Relaxed structures from a DFT study of GaN (F-43m); in tension along [111]

They can include metastable forms, forms that only their symmetry keeps from distorting, and reference structures, such as a clean host or a free molecule. Many lattices were held, and may come from another functional.

The crystal (GaN), relaxed in r2SCAN with its tensile strain held at 1% and its other strains free:
{"group": "R3m", "cell": {"a": 3.18, "c": 7.88}, "sites": [["Ga", "3a", 0, 0, 0.9995], ["N", "3a", 0, 0, 0.7505]]}

The crystal (GaN), relaxed in r2SCAN with its tensile strain held at 2.5% and its other strains free:
{"group": "R3m", "cell": {"a": 3.172, "c": 7.997}, "sites": [["Ga", "3a", 0, 0, 0.9988], ["N", "3a", 0, 0, 0.7512]]}

The crystal (GaN), relaxed in r2SCAN with its tensile strain held at 5% and its other strains free:
{"group": "R3m", "cell": {"a": 3.161, "c": 8.192}, "sites": [["Ga", "3a", 0, 0, 0.002], ["N", "3a", 0, 0, 0.248]]}

The crystal (GaN), relaxed in r2SCAN with its tensile strain held at 7.5% and its other strains free:
{"group": "R3m", "cell": {"a": 3.154, "c": 8.387}, "sites": [["Ga", "3a", 0, 0, 0.0023], ["N", "3a", 0, 0, 0.2477]]}

The crystal (GaN), relaxed in r2SCAN with its tensile strain held at 10% and its other strains free:
{"group": "R3m", "cell": {"a": 3.147, "c": 8.582}, "sites": [["Ga", "3a", 0, 0, 0.0019], ["N", "3a", 0, 0, 0.2481]]}

The crystal (GaN), relaxed in r2SCAN with its tensile strain held at 12.5% and its other strains free:
{"group": "R3m", "cell": {"a": 3.146, "c": 8.777}, "sites": [["Ga", "3a", 0, 0, 0.0004], ["N", "3a", 0, 0, 0.2496]]}

The crystal (GaN), relaxed in r2SCAN with its tensile strain held at 15% and its other strains free:
{"group": "R3m", "cell": {"a": 3.148, "c": 8.972}, "sites": [["Ga", "3a", 0, 0, 0.0023], ["N", "3a", 0, 0, 0.7477]]}

The crystal (GaN), relaxed in r2SCAN with its tensile strain held at 17.5% and its other strains free:
{"group": "R3m", "cell": {"a": 3.158, "c": 9.167}, "sites": [["Ga", "3a", 0, 0, 0.9922], ["N", "3a", 0, 0, 0.2578]]}

The crystal (GaN), relaxed in r2SCAN with its tensile strain held at 13.6% and its other strains free:
{"group": "R3m", "cell": {"a": 3.147, "c": 8.863}, "sites": [["Ga", "3a", 0, 0, 0.9992], ["N", "3a", 0, 0, 0.2508]]}

The crystal (GaN), relaxed in PBEsol with its tensile strain held at 1% and its other strains free:
{"group": "R3m", "cell": {"a": 3.178, "c": 7.876}, "sites": [["Ga", "3a", 0, 0, 0.0006], ["N", "3a", 0, 0, 0.2494]]}

The crystal (GaN), relaxed in PBEsol with its tensile strain held at 2.5% and its other strains free:
{"group": "R3m", "cell": {"a": 3.17, "c": 7.993}, "sites": [["Ga", "3a", 0, 0, 0.9987], ["N", "3a", 0, 0, 0.7513]]}

The crystal (GaN), relaxed in PBEsol with its tensile strain held at 5% and its other strains free:
{"group": "R3m", "cell": {"a": 3.159, "c": 8.188}, "sites": [["Ga", "3a", 0, 0, 0.0021], ["N", "3a", 0, 0, 0.2479]]}

The crystal (GaN), relaxed in PBEsol with its tensile strain held at 7.5% and its other strains free:
{"group": "R3m", "cell": {"a": 3.151, "c": 8.383}, "sites": [["Ga", "3a", 0, 0, 0.9975], ["N", "3a", 0, 0, 0.7525]]}

The crystal (GaN), relaxed in PBEsol with its tensile strain held at 10% and its other strains free:
{"group": "R3m", "cell": {"a": 3.145, "c": 8.578}, "sites": [["Ga", "3a", 0, 0, 0.0022], ["N", "3a", 0, 0, 0.2478]]}

The crystal (GaN), relaxed in PBEsol with its tensile strain held at 12.5% and its other strains free:
{"group": "R3m", "cell": {"a": 3.143, "c": 8.773}, "sites": [["Ga", "3a", 0, 0, 0.0009], ["N", "3a", 0, 0, 0.2491]]}

The crystal (GaN), relaxed in PBEsol with its tensile strain held at 15% and its other strains free:
{"group": "R3m", "cell": {"a": 3.145, "c": 8.968}, "sites": [["Ga", "3a", 0, 0, 0.0016], ["N", "3a", 0, 0, 0.7484]]}

The crystal (GaN), relaxed in PBEsol with its tensile strain held at 17.5% and its other strains free:
{"group": "R3m", "cell": {"a": 3.155, "c": 9.163}, "sites": [["Ga", "3a", 0, 0, 0.0068], ["N", "3a", 0, 0, 0.7432]]}

The crystal (GaN), relaxed in PBEsol with its tensile strain held at 16.25% and its other strains free:
{"group": "R3m", "cell": {"a": 3.149, "c": 9.065}, "sites": [["Ga", "3a", 0, 0, 0.0039], ["N", "3a", 0, 0, 0.7461]]}

The crystal (GaN), relaxed in PBEsol with its tensile strain held at 15.62% and its other strains free:
{"group": "R3m", "cell": {"a": 3.148, "c": 9.016}, "sites": [["Ga", "3a", 0, 0, 0.9971], ["N", "3a", 0, 0, 0.2529]]}

The crystal (GaN), relaxed in PBEsol with its tensile strain held at 13.81% and its other strains free:
{"group": "R3m", "cell": {"a": 3.144, "c": 8.875}, "sites": [["Ga", "3a", 0, 0, 0.9995], ["N", "3a", 0, 0, 0.2505]]}

The crystal (GaN), relaxed in RPBE with its tensile strain held at 1% and its other strains free:
{"group": "R3m", "cell": {"a": 3.238, "c": 8.023}, "sites": [["Ga", "3a", 0, 0, 0.0005], ["N", "3a", 0, 0, 0.2495]]}

The crystal (GaN), relaxed in RPBE with its tensile strain held at 2.5% and its other strains free:
{"group": "R3m", "cell": {"a": 3.231, "c": 8.142}, "sites": [["Ga", "3a", 0, 0, 0.001], ["N", "3a", 0, 0, 0.249]]}

The crystal (GaN), relaxed in RPBE with its tensile strain held at 5% and its other strains free:
{"group": "R3m", "cell": {"a": 3.222, "c": 8.34}, "sites": [["Ga", "3a", 0, 0, 0.9984], ["N", "3a", 0, 0, 0.7516]]}

The crystal (GaN), relaxed in RPBE with its tensile strain held at 7.5% and its other strains free:
{"group": "R3m", "cell": {"a": 3.214, "c": 8.539}, "sites": [["Ga", "3a", 0, 0, 0.9984], ["N", "3a", 0, 0, 0.7516]]}

The crystal (GaN), relaxed in RPBE with its tensile strain held at 10% and its other strains free:
{"group": "R3m", "cell": {"a": 3.211, "c": 8.737}, "sites": [["Ga", "3a", 0, 0, 0.9993], ["N", "3a", 0, 0, 0.7507]]}

The crystal (GaN), relaxed in RPBE with its tensile strain held at 15% and its other strains free:
{"group": "R3m", "cell": {"a": 3.214, "c": 9.135}, "sites": [["Ga", "3a", 0, 0, 0.0053], ["N", "3a", 0, 0, 0.7447]]}

The crystal (GaN), relaxed in RPBE with its tensile strain held at 13.75% and its other strains free:
{"group": "R3m", "cell": {"a": 3.211, "c": 9.035}, "sites": [["Ga", "3a", 0, 0, 0.997], ["N", "3a", 0, 0, 0.253]]}

The crystal (GaN), relaxed in RPBE with its tensile strain held at 12.5% and its other strains free:
{"group": "R3m", "cell": {"a": 3.21, "c": 8.936}, "sites": [["Ga", "3a", 0, 0, 0.9985], ["N", "3a", 0, 0, 0.2515]]}
